DFT-r2SCAN gives Sr8Ca7CuO16 [P1, No. 1] (remark: the magnetic order is undecided) a maximum atomic magnetic moment μ_max of 0.59 μB, a saturation magnetization of 0.02 T and an energy gain of the FM state over the most stable alternative spin configuration of 0.0 meV per magnetic atom.